First-principles data

| compound | symmetry | method | formation energy [eV per atom] |
|---|---|---|---|
| HfTaCN | P3m1, #156 | GGA-PBEsol | -0.84 |